Calculated properties

α-quartz GeO2 (space group P3121, trigonal), H interstitial (H_i), net spin moment: 0 μB for charge +1, 1 μB for charge 0 by DFT-r2SCAN (remark: one charge is never the lowest (negative U); such barriers missed their lab check, and real ones can be far lower) -> E_b,p (classical, CC diagram, q = 0 before capture) 0.77 eV
monoclinic HfO2, Cu–Al complex (Cu_i–Al_Hf), charge +3, spin 1/2, about C1 symmetry, nucleus: Hf with 7 O at 2.02 to 2.21 Å, 2.18 Å from the atom with the most spin by r²SCAN on HSE06 geometries -> local spin population from Voronoi analysis -0.011 electrons
O vacancy near the interface of SiO2 on Si3N4 (model 2), a-SiO2 side, 1.3 Å from interface 1, site with 2 Si nearest neighbors, Fermi level at the valence band maximum of a-Si3N4, O2 molecule reference by HISS (remark: one site in one model; includes a wider rearrangement of the stack; not checked against measurements) -> defect formation energy E_f for q = -1 10.25 eV, defect formation energy E_f for q = -2 14.73 eV
Ga2O3 (amorphous), Ga atom (bonded to 5 O; 3.57 Å from the defect) at an O vacancy (charge +2; the missing O was bonded to 3 Ga; nearest metals Ga at 1.6 Å, Ga at 2.5 Å, Ga at 2.7 Å, Ga at 3.2 Å and Ga at 3.3 Å) by DFT-r2SCAN (remark: such values missed their lab check; a learned potential made the glass) -> ⁷¹Ga QCC (C_Q) 24.5 MHz, quadrupolar asymmetry parameter η_Q 0.70
amorphous 1:2:1 indium-gallium-zinc oxide, Ga atom (neighbours O at 1.89, 1.95, 1.99 and 2.00 Å; H at 1.61 Å; nearest metal Zn at 3.04 Å; 1.61 Å from the defect) at interstitial H (charge -1; as H on metal; nearest metals Ga at 1.6 Å, Ga at 2.7 Å, Zn at 2.7 Å, Zn at 3.0 Å and Zn at 3.3 Å) by LAK ΔSCF on r²SCAN geometries (remark: not checked against measurements; a learned potential made the glass; usually not the lowest form at this charge; without the cell's charged background, about 0.2 eV higher per unit of positive charge) -> Ga 2p core-level shift (CLS) from the mean Ga binding energy in the pristine film -0.72 eV
gaseous Nb(NtBu)H3, name: (tert-butylimido)trihydridoniobium by binary-encounter-Bethe (BEB) theory on G0W0 levels//ωB97X-D3(BJ) (remark: not checked against measurements) -> 12 eV total electron ionisation (EI) cross-section 0.843 Å², 15 eV total electron ionisation (EI) cross-section 3.41 Å², 20 eV total electron ionisation (EI) cross-section 8.30 Å², 30 eV total electron ionisation (EI) cross-section 14.7 Å², 50 eV total electron ionisation (EI) cross-section 19.6 Å², 70 eV total electron ionisation (EI) cross-section 20.4 Å²
theta-Al2O3, Mg–Ga complex (Mg_Al–Ga_Al), charge 0, spin 1/2, on the Al site with 4 O at a mean 1.77 Å and the Al site with 6 O at a mean 1.93 Å, about C1 symmetry, nucleus: O with 3 Al at 1.76 to 1.90 Å, 2.92 Å from the atom with the most spin by PBEsol on HSE06 geometries (remark: HSE06, which gave the structure, may spread the hole too far) -> a_iso(¹⁷O) -5.11 MHz, ¹⁷O dipolar hyperfine coupling T (A∥ = a_iso + 2T) -8.92 MHz, e²qQ/h for ¹⁷O 1.90 MHz, local spin population from Voronoi analysis 0.056 electrons
hexagonal La2O3 (space group P-3m1), Hf on La's site next to Si on La's site, charge +2, atom: O with 1 Si at 1.68 Å, 1 Hf at 2.17 Å and 2 La at 2.55 Å, 1.7 Å from the defect by HSE06 ΔSCF on r²SCAN geometries (remark: such values missed their lab check) -> ΔE_B(O 1s) relative to the same site in the perfect lattice 1.73 eV, O 1s XPS chemical shift vs. the mean of all oxygen sites in the defect-free crystal 1.86 eV
all-amorphous Al2O3-on-In3GaZn2O8 stack, O atom (bonded to 1 W at 1.78 Å and 1 Zn at 2.15 Å with an angle of 102°; bonded to the added W; 6.3 Å into the amorphous In3GaZn2O8 from the other interface) at W on In's site with added H (charge +3; spin moment 1 μB; 7.0 Å into the amorphous In3GaZn2O8 from the interface) in a stack by r²SCAN ΔSCF on HSE06 geometries (remark: atoms' shifts narrowly missed their lab check; one small model of the interface; the mean of any spin-split line; includes a wider rearrangement of the stack) -> O 1s core-electron binding energy shift (ΔCEBE), zeroed at the interior average of the amorphous In3GaZn2O8 film without the defect 1.06 eV
[Y(NH2O)(H2O)6]2+ in water, dodecahedral, singlet, ligand bound by 1 O on N and 1 amine N; ligand, in any protonation state: hydroxylamine by B3LYP-D4/C-PCM with 12 explicit outer waters -> mean bond length from Y to the ligand's O on N 2.247 Å, average distance from yttrium to the coordinated amino nitrogen 2.412 Å, average Y–OH₂ bond length 2.422 Å, number of H-bonds donated to outer-shell waters 11, no. of H-bonds accepted from outer H₂O 6
bixbyite Y2O3, H–Si complex (H_i–Si_Y), charge +2, C1 symmetry, atom: the defect's H, with 1 O and 3 Y as neighbours by DFT-r2SCAN -> d(H···O) to the closest acceptor that O–H points towards 1.76 Å, O···O distance to the nearest acceptor that the O–H bond points toward 2.59 Å, O-H···O angle to the nearest acceptor that the O-H bond points toward 139 degrees
BN (space group F-43m), Mg on B's site next to interstitial H, charge -1, spin 1/2, about C3v symmetry, nucleus: N with 4 B at 1.56 to 1.59 Å, 3.14 Å from the atom with the most spin, mean of 3 alike by DFT-HSE06 (remark: this charge is never the stable one) -> ¹⁴N principal hyperfine coupling constant (smallest in magnitude) 6.37 MHz, intermediate-magnitude principal value of the ¹⁴N hyperfine tensor 6.39 MHz, largest-magnitude principal component of the nitrogen-14 hyperfine interaction 7.00 MHz, core-polarization contribution to the ¹⁴N isotropic hyperfine coupling constant 0.09 MHz
H2O2* → 2 OH* on O-precovered Ir(111) (9.7 O/nm²), surface cell area 1.03 nm² by optB88-vdW//rev-vdW-DF2 (remark: the same calculation in rev-vdW-DF2 missed its lab check on clean surfaces' barriers; a structure isn't fully relaxed; the layer rearranges into a higher form than its reference, and a lower one may exist; the search may have missed a lower arrangement of the layer; any barrier to entering the layer is left out) -> E_a,app (from the gas-phase reactant) -0.21 eV
cubic In2O3, vacancy–N complex (V_In–N_O), charge +1, spin 1/2, on the In site with 6 O at a mean 2.19 Å, about C1 symmetry, nucleus: In with 5 O at 2.09 to 2.24 Å, 3.45 Å from the atom with the most spin by DFT-HSE06 (remark: this charge is never the stable one; the isotropic part lacks core polarization) -> A_iso(¹¹⁵In) 6.40 MHz, ¹¹⁵In dipolar hyperfine coupling T (A∥ = A_iso + 2T) 0.91 MHz
zinc-blende GaAs, As self-interstitial (As_i), total magnetic moment 0 μB for q = +1 and 1 μB for q = 0, metastable configuration at q = 0 by HISS + one-dimensional multiphonon theory with HSE06 coupling (remark: one vibration describes it poorly; other routes probably dominate; such values missed their lab check badly, and real capture can be far faster) -> direct non-radiative multiphonon capture cross-section for electrons at 300 K, defect initially in charge state +1 3.1e-15 cm²
Ru(PF3)3* → Ru(PF3)2* + PF3* on Al/Ru-terminated RuAl(110) by r²SCAN+rVV10//rev-vdW-DF2 (remark: the same calculation in rev-vdW-DF2 missed its lab check; the slab's lower magnetic state isn't used) -> intrinsic activation energy of the surface step, from the adsorbed reactant 0.26 eV
bilayer of PtSSe (Se-Pt-S from the bottom) on H-MoTe2 sliding from AbA BcA to AbA CaB stacking, stacking notation starts at the bottom, capitals mark anions, common in-plane lattice imposed on the layers by HSE06-D3(BJ) on r²SCAN+rVV10 geometries (remark: not checked against measurements) -> change in the electrostatic potential step (top vacuum minus bottom vacuum) 134.3 mV, magnitude of ΔP_2D/2 on switching (out-of-plane dipole per unit area) 0.595 pC/m
clean TiN(100), reaction W(CO)6 → W(CO)5* + CO* (dissociative adsorption), 1.16 nm² surface cell by rev-vdW-DF2//r²SCAN+rVV10 (remark: not checked against measurements; its electronic state is in doubt) -> adsorption energy before reaction, E(adsorbed) − E(separated) -1.13 eV, ΔE_rxn from the separated reactants to the product -1.87 eV
reaction CH3CH2OH* → CH3CH2O* + H* on Rh(111) precovered with 1.3 hfac per nm², 1.57 nm² cell, hfac: hexafluoroacetylacetonate by rev-vdW-DF2 (remark: this method missed its lab check on clean surfaces' barriers; any barrier to entering the layer is left out) -> E_a,app (from the gas-phase reactant) -0.09 eV
Ti on the Al site at the coincidence interface between RuAl(110) and Si-terminated 3C-SiC(111), areal solute density 1/1.64 nm⁻², commensurate 13:20 surface cells, θ = 16.1°, ε(SiC) = 0.8%, -1.3% by DFT-r2SCAN (remark: not checked against measurements; an idealized interface, with no sites tried inside the SiC; the host has moments that may be an artifact) -> E_seg,FS (substitutional site in bulk RuAl, solute on the RuAl fracture surface, negative if favourable) -0.05 eV
gas-phase dissociation Ni(vtms)(CO)3⁺ → Ni(vtms)(CO)2 + CO⁺, vtms: vinyltrimethylsilane by ωB97M-V//ωB97X-D3(BJ) (remark: not checked against measurements; the double hybrid and the other functionals disagree) -> dissociation energy at 0 K 7.78 eV
vapor-phase conversion of Mo(CH2CHCHCH2)2 into Mo(CH2CHCHCH2)2(SiH3)2 via Si2H6 oxidative addition by PBE0-D3(BJ)//ωB97X-D3(BJ) (remark: the same calculation in ωB97M-V missed its lab check on activation energies) -> TS enthalpy relative to isolated reactants (triplet surface, T = 298 K) 13.6 kJ mol⁻¹
amorphous 1:3:6 indium-gallium-zinc oxide, O atom (bonded to 1 In, 1 Ga and 1 Zn; 3.22 Å from the defect) at an O vacancy (charge 0; the missing O was bonded to 1 Ga and 2 Zn; nearest metals Zn at 1.3 Å, Ga at 1.6 Å, Ga at 2.8 Å, Zn at 2.9 Å and Zn at 3.4 Å) by LAK on r²SCAN geometries (remark: such values missed their lab check; a learned potential made the glass) -> nuclear quadrupole coupling constant C_Q of ¹⁷O 4.23 MHz
rutile TiO2, Mn at the Ti position (Mn_Ti), net spin moment: 4 μB for charge -1, 5 μB for charge -2 by HISS (remark: depends on the cell's size; the host also self-traps holes; such values missed their lab check) -> emission linewidth at 0 K for hole capture by the -2 charge state 0.65 eV
amorphous ternary oxide containing indium and zinc in a mole ratio of 2 to 1, O atom (bonded to 3 In and 1 Zn; 2.72 Å from the defect) at interstitial H (charge -1; as a hydroxyl; nearest metals Zn at 2.2 Å, In at 2.3 Å, In at 2.4 Å, In at 2.6 Å and Zn at 2.7 Å) by DFT-r2SCAN (remark: such values missed their lab check; a learned potential made the glass; it may ionize in a larger cell; metals trap two of the electrons, and in HSE06 such forms are almost never as stable as charge +1; includes a lasting rearrangement of the glass) -> nuclear quadrupole coupling constant C_Q of ¹⁷O 2.27 MHz, quadrupolar asymmetry parameter η_Q 0.34
Fe (space group Im-3m, cubic), shear plane (110), shear direction [001], remaining stresses zero by DFT-PBEsol -> elastic strain energy per atom at a shear strain of 21% 153.9 meV atom⁻¹
amorphous ternary oxide containing gallium and zinc in a mole ratio of 1 to 2, Zn atom (neighbours O at 1.93, 2.00 and 2.01 Å; H at 1.82 Å; nearest metal Ga at 2.92 Å; 1.56 Å from the defect) at an O vacancy holding one H (charge 0; as H on metal; the missing O was bonded to 2 Ga and 1 Zn; nearest metals Zn at 1.6 Å, Ga at 2.0 Å, Ga at 2.6 Å, Ga at 3.2 Å and Zn at 3.2 Å) by HSE06 on r²SCAN geometries (remark: a learned potential made the glass; it may ionize in a larger cell; this form is never the stable one in HSE06) -> N_s↑ − N_s↓ in the atom's PAW sphere 0.004 electrons, l = 1 projected spin population in the atom's PAW augmentation sphere 0.003 electrons, d component of the site-projected spin magnetisation (PAW sphere) 0.001 electrons
GaF3(01-12) with one added GaF3 unit, ligand transfer F* + Hhfac → hfac* + HF, which hands hfac to the added Ga atom (originally bonded to 6 F), 2.01 nm² surface cell by ωB97M-V//r²SCAN+rVV10 (remark: not checked against measurements) -> E_ads of the reactant prior to reaction (more negative = stronger binding) -1.05 eV, ΔE_r between separated reactants and separated products, surface in its lowest-lying structure found -0.58 eV
amorphous In-Zn oxide (In:Zn = 1:2), Zn atom (bonded to 4 O at 1.90 to 2.06 Å), defect-free, quenched sample 4 by LAK on r²SCAN geometries (remark: such values missed their lab check; a learned potential made the glass) -> ⁶⁷Zn NMR quadrupolar coupling parameter C_Q -18.5 MHz
bare Mo(110), loss peak (mostly the C-H stretch of CH3 bonded to C; the lower in wavenumber of 2 such) in the infrared difference spectrum (after less before, reacting groups only, field normal to the surface, 20 cm-1 line width) of the step Et* + H* → C2H6 (earlier: C2H6 dissociates at a bond to H), 1.1 nm² cell by r²SCAN+rVV10 (remark: not checked against measurements; the product may have lower forms) -> I_IR lost per cell (one line of equal height) 9.9 km/mol
reaction Co(EtCp)* → Co(cyclo[C(CHCH3)CHCHCHCH])* + H* on Co/Si-terminated CoSi2(110) by r²SCAN+rVV10//rev-vdW-DF2 (remark: the same calculation in rev-vdW-DF2 missed its lab check) -> intrinsic activation energy of the surface step, from the adsorbed reactant 0.74 eV
zinc-blende SiGe, Y at the Si position (Y_Si), an ordered alloy, charge 0, spin 1/2, about Cs symmetry, nucleus: Si with 4 Ge at 2.39 to 2.42 Å and 1 Y at 3.33 Å, 2.39 Å from the atom with the most spin by DD-PBE0 on HSE06 geometries (remark: sensitive to the k-mesh; the isotropic part lacks core polarization) -> A_iso(²⁹Si) -16.0 MHz, anisotropic part b of the silicon-29 hyperfine interaction (where A∥ = a + 2b) -1.91 MHz